Computed values

[DFT-PBEsol] Nb6PtAg in Pm-3: density of states within about 0.2 eV of the Fermi level = 1.175 states/eV per atom, shear modulus (Hill average) = 83.07 GPa, Young's modulus (Hill average) = 219.3 GPa, elastic constant C11 = 382.1 GPa, elastic constant C12 = 113.6 GPa, elastic constant C44 = 59.61 GPa